{"formula": "Fe2MnNi", "sg": "P-6m2", "case": "neutral antisite Fe on the Ni sublattice, 36-atom cell", "xc": "DFT-r2SCAN", "density of states within about 0.4 eV of the Fermi energy [states/eV per atom]": 0.899, "near-E_F spin polarization [%]": -62.89, "maximum atom-resolved spin moment [Bohr magnetons]": 3.585}
{"formula": "AlCa2MnO5", "sg": "Cm", "case": "Sn substituting for Al, 1 in 4", "xc": "vdW-DF-cx", "density of states within about 0.4 eV of the Fermi energy [states/eV per atom]": 0.076, "near-E_F spin polarization [%]": 9.75, "total spin magnetic moment of the cell [Bohr magnetons]": 16.91, "maximum atom-resolved spin moment [Bohr magnetons]": 3.678}
{"formula": "C4MoSi2Ta", "sg": "P3m1", "case": "Nb substituting for Ta, 1 in 4", "xc": "DFT-r2SCAN", "density of states within about 0.4 eV of the Fermi energy [states/eV per atom]": 0.353}
{"formula": "MoS3SeTa", "sg": "P3m1", "case": "neutral antisite Se on the S sublattice (site 4 of 6), 36-atom cell", "xc": "r²SCAN+D3(BJ)-ATM+SOC", "density of states within about 0.4 eV of the Fermi energy [states/eV per atom]": 0.337}
{"formula": "FeIr5", "sg": "Cmmm", "case": "neutral Fe vacancy, 48-atom cell", "xc": "DFT-PBEsol", "density of states within about 0.4 eV of the Fermi energy [states/eV per atom]": 1.081, "near-E_F spin polarization [%]": 0.39, "total spin magnetic moment of the cell [Bohr magnetons]": 2.336, "maximum atom-resolved spin moment [Bohr magnetons]": 2.167}
{"formula": "Ba2Au4AgZn3", "sg": "C222", "xc": "SOGGA", "density of states within about 0.4 eV of the Fermi energy [states/eV per atom]": 0.413}
{"formula": "1T-niobium diselenide", "xc": "r²SCAN-L", "density of states within about 0.4 eV of the Fermi energy [states/eV per atom]": 0.556}
{"formula": "Ru3CuAl4", "sg": "P4/mmm", "case": "neutral O interstitial, 32-atom cell", "xc": "r²SCAN+D3(BJ)-ATM", "density of states within about 0.4 eV of the Fermi energy [states/eV per atom]": 0.385}
{"formula": "RuSn2", "sg": "I4/mcm", "case": "Fe substituting for Ru, 12.5% Fe", "xc": "DFT-HSE06", "density of states within about 0.4 eV of the Fermi energy [states/eV per atom]": 0.376, "near-E_F spin polarization [%]": -6.52, "total spin magnetic moment of the cell [Bohr magnetons]": 3.611, "maximum atom-resolved spin moment [Bohr magnetons]": 3.146}
{"formula": "infinite-layer CaCuO2", "case": "Rh substituting for Cu, 1 in 8", "xc": "DFT-PBEsol", "density of states within about 0.4 eV of the Fermi energy [states/eV per atom]": 0.303, "near-E_F spin polarization [%]": -27.99, "total spin magnetic moment of the cell [Bohr magnetons]": 1.894, "maximum atom-resolved spin moment [Bohr magnetons]": 0.786}
{"formula": "Au2CuSc3Zn3", "sg": "P31m", "case": "neutral vacancy on the Au sublattice, 27-atom cell", "xc": "DFT-r2SCAN", "density of states within about 0.4 eV of the Fermi energy [states/eV per atom]": 0.622}
{"formula": "CaCu4Mg4Sc", "sg": "P-1", "xc": "DFT-r2SCAN", "density of states within about 0.4 eV of the Fermi energy [states/eV per atom]": 0.529, "ω_max(Γ) of the simulation cell [1/cm]": 275.0}